r²SCAN run on AlN [P63mc], ordered alloy with O on 1 of 8 N sites, wurtzite structure, neutral Al8N7O supercell, space group Cm, sheared on (10-10) along [-12-10], all other stress components relaxed (remark: the cell distorts with no load, and only one orientation of that was followed; on a coarse k-mesh that may miss the band edges) finished: bandgap between the highest occupied and lowest unoccupied states at the maximum of the r2SCAN stress–strain curve (zero if the guest species contributes free carriers) = 0.28 eV